Q: What does a mean-field microkinetic model on rev-vdW-DF2 (worse than guessing on published processes) give for W growth on W(110) by thermal ALD, half-cycle A: WCl5, half-cycle B: (CH3)2NNH2 (doses: 10 Pa for 2 s then 100 Pa for 10 s, with 5 s purges) (remark: this model missed its lab check; saturation is unsure, as dense layers rebuild the surface; no growth of W, with solid C favoured; that may be false, as this functional puts deposition too far uphill)?
A: The net W growth per cycle (400 °C) is 0.00 atoms/nm².